{"compound": "(010) orthorhombic ZrYbSi₂ surface", "space_group": "Amm2", "system": "6.1 Å thick film", "method": "MACE-MPA-0 (machine-learned potential)", "γ_surf [J/m2]": 1.53}
{"compound": "Al2B2N3P", "space_group": "Cm", "system": "(010) surface, 6.7 Å film", "method": "PBE+D3", "remark": "doubtful: it includes the strain energy of another functional's geometry", "γ_surf [J/m2]": 1.06}
{"compound": "(100) orthorhombic GeTe surface", "space_group": "Pnma", "system": "18.0 Å thick film", "method": "MACE-MPA-0 (machine-learned potential)", "γ_surf [J/m2]": 0.10}
{"compound": "Au2CuSn", "space_group": "P4mm", "system": "(110) surface, 5.0 Å film", "method": "PET-OMAD-S (machine-learned potential)", "γ_surf [J/m2]": 0.61}